Computed values

* NaIn2I3 (space group Immm), -4.5% biaxial strain in the (010) plane, other dimensions held: DFT-r2SCAN mean distance to the nearest neighbour 3.188 Å, shortest distance from Na to its first shell of neighbours 3.086 Å, longest distance from Na to its first shell of neighbours 3.425 Å
* ordered Cs1.5Rb0.5Te (space group P-4m2), -0.75% biaxial strain in the (001) plane: DFT-r2SCAN volume 58 Å³/atom
* MnGa4 (space group Im-3m), +2% biaxial strain in the (001) plane: DFT-r2SCAN net moment 0.0 μB/atom
* NbV2Si6 (space group C222): DFT-r2SCAN density 5.060 g/cm³, mean distance to the nearest neighbour 2.489 Å, lattice constant a 4.657 Å, lattice constant b 7.991 Å, lattice constant c 6.407 Å, mean distance from the V site to its 10 nearest neighbours 2.609 Å
* Cs2SrCdCl6 (space group Fm-3m): DFT-HSE06 bulk modulus 27 GPa
* LaNaOSe (space group P4/nmm): DFT-PBEsol elastic constant C33 86.39 GPa, elastic constant C44 25.89 GPa, Poisson's ratio (Hill average) 0.271, longitudinal speed of sound in a polycrystal 4.435 km/s, transverse speed of sound in a polycrystal 2.485 km/s, elastic Debye temperature 300.0 K
* Cs2Al2P2S (space group C2/m), +2% biaxial strain in the (001) plane, other dimensions held: DFT-HSE06 lowest optical phonon at the zone centre (negative if imaginary) 47.81 cm⁻¹
* YTi2Fe3 (space group P4/mmm): DFT-HSE06 energy of formation 0.3 eV/atom
* Ni2Te (space group Cmcm): rVV10 (remark: without LO-TO splitting) top optical phonon 255 cm-1
* ZrTi2Pt3Si3 (space group P3m1): SCAN+rVV10 volume 17 Å³/atom
* AlB4N5 (space group I-4m2), -1.5% biaxial strain in the (001) plane: DFT-HSE06 calculated smallest direct gap 5.318 eV
* Zr2TiAu (space group P42/mmc): MS-B86bl density of states within about 0.2 eV of the Fermi level 1.010 states/eV per atom
* Ta2NiPdAl2 (space group C2/m): SevenNet-l3i5 (machine-learned potential) energy of formation -0.5 eV/atom
* Be4Si3CN8 (space group C2): DFT-PBEsol hole mass (harmonic mean over directions) 1.242 m_e, shear modulus (Hill average) 155.0 GPa, Young's modulus (Hill average) 382.0 GPa, highest zone-centre vibration of the computed cell 1023 cm⁻¹, Poisson's ratio (Hill average) 0.232, longitudinal speed of sound in a polycrystal 11.89 km/s
* MgAu2SiSSe3 (space group Cm): DFT-HSE06 calculated band gap 1.2 eV
* AuBr3 (space group P-1), at 4.5 GPa: r²SCAN+D3(BJ) (remark: without LO-TO splitting) top optical phonon 258 cm-1